DFT results

- tetragonal BiSnPt2HfSc (P-4m2), gap: HSE06, wavelength: 365, period: 100, width: 30, height: 150: an index that was given by hand (remark: a lower bound, with an index that was given by hand) WGP extinction ratio at 365 nm 67.6 dB